Simulation summary

Formula & Space group & Case & Method & Remark & Result \\
\hline
LaPd$_2$Al$_2$ & #129 & neutral Pd-on-Al antisite defect (Pd$_{\mathrm{Al}}$) (4-fold site), vs. pure elements, 30 atoms/cell & r2SCAN & - & formation energy 0.54 eV \\
WTiV$_2$O$_8$ & #65 & substitutional Ta on the vanadium site (Ta$_{\mathrm{V}}$), site fraction 1/4 & HSE06 & - & near-Fermi-level density of states (DOS, window half-width ≈ 0.4 eV) 0.009 states/eV per atom; net spin magnetisation per cell 6 μB; maximum spin magnetic moment on a single atom 1.640 μB \\
V$_4$MoCr$_3$ & #47 & neutral Cr-on-Mo antisite defect (Cr$_{\mathrm{Mo}}$), vs. pure elements, 32 atoms/cell & HSE06 & doubtful: it includes the strain energy of another functional's geometry & formation energy 1.18 eV \\
BaTlSb & #186 & (10-10) face, d$_{slab}$ = 4.2 Å & r2SCAN & - & ionization energy 3.64 eV \\
Pd13Sn2 & P-1 & neutral Sn vacancy, 30-atom cell, Pd-rich & HSE06 & doubtful: it includes the strain energy of another functional's geometry & formation energy 1.41 eV \\
In$_4$GeS$_3$ & #59 & (100) face, d$_{slab}$ = 8.3 Å & r2SCAN+rVV10 & - & near-Fermi-level density of states (DOS, window half-width ≈ 0.2 eV) 0.401 states/eV per atom \\
VSi2 & I4/mmm & neutral Si vacancy, 27-atom cell & r2SCAN & - & average outward breathing displacement of the defect's nearest neighbours 0.000 Å; maximum atomic displacement in the host lattice 0.059 Å \\
RhPSe & #198 & (001) face, d$_{slab}$ = 11.6 Å & r2SCAN & - & ionization energy 5.18 eV \\